Simulation summary

Calculations on VCr7 (space group I4/mmm) with PET-OMat-S (machine-learned potential) yield a G_Hill of 106.6 GPa, an aggregate Young's modulus Y (VRH) of 274.6 GPa, an elastic stiffness c11 of 350.0 GPa, an elastic stiffness c12 of 185.8 GPa, an elastic stiffness c13 of 113.8 GPa and an elastic stiffness c33 of 421.0 GPa.

With SevenNet-l3i5 (machine-learned potential), we obtain for W2V2Ge3Si5 (space group P4mm) a G_Hill of 86.26 GPa, an aggregate Young's modulus Y (VRH) of 228.9 GPa, an elastic stiffness c11 of 373.3 GPa, an elastic stiffness c12 of 145.8 GPa, an elastic stiffness c13 of 111.2 GPa and an elastic stiffness c33 of 509.4 GPa.

With DFT-PBEsol, we obtain for ordered Sn0.8Ge0.2Se (space group I4) a G_Hill of 24.04 GPa, an aggregate Young's modulus Y (VRH) of 62.21 GPa, an elastic stiffness c11 of 127.6 GPa, an elastic stiffness c12 of 26.24 GPa, an elastic stiffness c13 of 7.61 GPa and an elastic stiffness c33 of 117.2 GPa.

With PET-OMat-S (machine-learned potential), we obtain for V4CrNi (space group P4/mmm) a G_Hill of 46.81 GPa, an aggregate Young's modulus Y (VRH) of 129.6 GPa, an elastic stiffness c11 of 263.6 GPa, an elastic stiffness c12 of 160.2 GPa, an elastic stiffness c13 of 145.3 GPa and an elastic stiffness c33 of 251.7 GPa.

With PET-OMat-S+D3(BJ) (machine-learned potential), we obtain for SrAg2GeS3Se (space group P1) a G_Hill of 18.35 GPa, an aggregate Young's modulus Y (VRH) of 48.81 GPa, a ν (Hill average) of 0.330, a longitudinal sound speed in the polycrystalline material of 3.779 km/s, a S-wave velocity of the polycrystalline material of 1.904 km/s and a Debye temperature derived from elastic moduli of 224.8 K.

Calculations on Ca4PSbBr2 (space group P2/m) with PET-OMAD-S (machine-learned potential) yield a G_Hill of 18.41 GPa, an aggregate Young's modulus Y (VRH) of 46.49 GPa, a ν (Hill average) of 0.263, a longitudinal sound speed in the polycrystalline material of 4.071 km/s, a S-wave velocity of the polycrystalline material of 2.309 km/s and a Debye temperature derived from elastic moduli of 250.4 K.

With MACE-MPA-0 (machine-learned potential), we obtain for BaLaNO (space group R3m) a G_Hill of 41.69 GPa, an aggregate Young's modulus Y (VRH) of 107.5 GPa, an elastic stiffness c11 of 148.9 GPa, an elastic stiffness c12 of 54.88 GPa, an elastic stiffness c13 of 49.29 GPa and an elastic stiffness c33 of 158.5 GPa.

Calculations on Ir2InPb (space group P4/mmm) with MACE-MPA-0 (machine-learned potential) yield a G_Hill of 13.60 GPa, an aggregate Young's modulus Y (VRH) of 39.59 GPa, an elastic stiffness c11 of 205.1 GPa, an elastic stiffness c12 of 99.50 GPa, an elastic stiffness c13 of 137.3 GPa and an elastic stiffness c33 of 185.5 GPa.

Calculations on BaSr2Mg6N6 (space group P-31m) with PET-OMat-S+D3(BJ) (machine-learned potential) yield a G_Hill of 72.41 GPa, an aggregate Young's modulus Y (VRH) of 172.9 GPa, a highest zone-center phonon frequency of the computed cell of 512.1 1/cm, a mixing energy relative to SrMg2N2 and BaMg2N2 in the P-3m1 structure of 12.91 meV atom⁻¹, a ν (Hill average) of 0.194 and a longitudinal sound speed in the polycrystalline material of 6.847 km/s.

Calculations on Cs3RbNa2P2 (space group P3m1) with SevenNet-l3i5 (machine-learned potential) yield a G_Hill of 8.13 GPa, an aggregate Young's modulus Y (VRH) of 20.70 GPa, a highest zone-center phonon frequency of the computed cell of 176.6 1/cm, a mixing energy relative to Rb2NaP and Cs2NaP in the P63/mmc structure of 2.659 meV atom⁻¹, a ν (Hill average) of 0.273 and a longitudinal sound speed in the polycrystalline material of 2.827 km/s.

Calculations on CuHg2ScSe4 (space group I-4) with SevenNet-l3i5 (machine-learned potential) yield a G_Hill of 11.98 GPa, an aggregate Young's modulus Y (VRH) of 33.03 GPa, an elastic stiffness c11 of 54.33 GPa, an elastic stiffness c12 of 40.76 GPa, an elastic stiffness c13 of 40.31 GPa and an elastic stiffness c33 of 56.70 GPa.

With DFT-PBEsol, we obtain for InAl4BSb6 (space group P3m1) a G_Hill of 27.75 GPa, an aggregate Young's modulus Y (VRH) of 71.20 GPa, an elastic stiffness c11 of 91.51 GPa, an elastic stiffness c12 of 36.67 GPa, an elastic stiffness c13 of 31.08 GPa and an elastic stiffness c33 of 113.0 GPa.

With PET-OMat-S (machine-learned potential), we obtain for Zr2Ni2Si (space group Immm) a G_Hill of 52.28 GPa, an aggregate Young's modulus Y (VRH) of 140.5 GPa, a ν (Hill average) of 0.344, a longitudinal sound speed in the polycrystalline material of 5.609 km/s, a S-wave velocity of the polycrystalline material of 2.734 km/s and a Debye temperature derived from elastic moduli of 366.2 K.

With PET-MAD-S 1.6+D3(BJ) (machine-learned potential), we obtain for LiClF2 (space group C2/m) a G_Hill of 13.40 GPa, an aggregate Young's modulus Y (VRH) of 36.00 GPa, a ν (Hill average) of 0.343, a longitudinal sound speed in the polycrystalline material of 4.612 km/s, a S-wave velocity of the polycrystalline material of 2.256 km/s and a Debye temperature derived from elastic moduli of 323.6 K.

Calculations on Ga3AlB3N7 (space group R3m) with PET-OMAD-S (machine-learned potential) yield a G_Hill of 116.6 GPa, an aggregate Young's modulus Y (VRH) of 299.8 GPa, an elastic stiffness c11 of 354.4 GPa, an elastic stiffness c12 of 181.7 GPa, an elastic stiffness c13 of 112.6 GPa and an elastic stiffness c33 of 596.9 GPa.

Calculations on Ta2BeCo3 (space group R-3m) with MACE-MPA-0 (machine-learned potential) yield a G_Hill of 79.51 GPa, an aggregate Young's modulus Y (VRH) of 211.7 GPa, an elastic stiffness c11 of 349.8 GPa, an elastic stiffness c12 of 154.2 GPa, an elastic stiffness c13 of 137.4 GPa and an elastic stiffness c33 of 327.1 GPa.

With DFT-PBEsol, we obtain for GdScO2 (space group R-3m) a G_Hill of 52.07 GPa, an aggregate Young's modulus Y (VRH) of 136.3 GPa, an elastic stiffness c11 of 173.1 GPa, an elastic stiffness c12 of 66.24 GPa, an elastic stiffness c13 of 88.99 GPa and an elastic stiffness c33 of 263.8 GPa.

Calculations on Cs4KCuO2S (space group P4/mmm) with DFT-PBEsol yield a G_Hill of 8.29 GPa, an aggregate Young's modulus Y (VRH) of 22.22 GPa, an elastic stiffness c11 of 39.93 GPa, an elastic stiffness c12 of 10.75 GPa and an elastic stiffness c13 of 13.71 GPa.

With Stillinger-Weber (force field), we obtain for ordered Zn0.25Cd0.75Se0.25S0.5Te0.25 (space group Cm) a G_Hill of 31.75 GPa, an aggregate Young's modulus Y (VRH) of 81.10 GPa, a highest zone-center phonon frequency of the computed cell of 403.1 1/cm, a mixing energy relative to Zn4SeS2Te and Cd4SeS2Te in the Cm structure of 16.73 meV atom⁻¹, a ν (Hill average) of 0.277 and a longitudinal sound speed in the polycrystalline material of 4.399 km/s.

Calculations on WRhO4 (space group Cmmm) with PET-OMat-S (machine-learned potential) (remark: doubtful: it relaxed to a cell whose proportions differ from the given one's by over 8%) yield a G_Hill of 91.74 GPa, an aggregate Young's modulus Y (VRH) of 242.6 GPa, a highest zone-center phonon frequency of the computed cell of 787.9 1/cm, a ν (Hill average) of 0.322, a longitudinal sound speed in the polycrystalline material of 6.403 km/s and a S-wave velocity of the polycrystalline material of 3.281 km/s.

With rVV10, we obtain for InGaTe2S (space group Cm) a G_Hill of 11.99 GPa, an aggregate Young's modulus Y (VRH) of 31.69 GPa, a highest zone-center phonon frequency of the computed cell of 289.8 1/cm, a mixing energy relative to InGaTe3 and InGaS3 in the Cmc21 structure of 54.29 meV atom⁻¹ and a ν (Hill average) of 0.322.

Calculations on CdHg3Zn2Te6 (space group P3m1) with Stillinger-Weber (force field) yield a G_Hill of 17.13 GPa, an aggregate Young's modulus Y (VRH) of 45.77 GPa, an elastic stiffness c11 of 74.85 GPa, an elastic stiffness c12 of 36.84 GPa, an elastic stiffness c13 of 31.71 GPa and an elastic stiffness c33 of 69.26 GPa.

Calculations on KAlS2 (space group C2) with DFT-PBEsol yield a G_Hill of 6.87 GPa, an aggregate Young's modulus Y (VRH) of 18.15 GPa, a ν (Hill average) of 0.320, a longitudinal sound speed in the polycrystalline material of 3.783 km/s, a S-wave velocity of the polycrystalline material of 1.945 km/s and a Debye temperature derived from elastic moduli of 209.3 K.

Calculations on RhPdZnAl (space group P4mm) with PET-MAD-S 1.6 (machine-learned potential) yield a G_Hill of 72.09 GPa, an aggregate Young's modulus Y (VRH) of 187.2 GPa, an elastic stiffness c11 of 223.2 GPa, an elastic stiffness c12 of 128.5 GPa, an elastic stiffness c13 of 122.3 GPa and an elastic stiffness c33 of 200.9 GPa.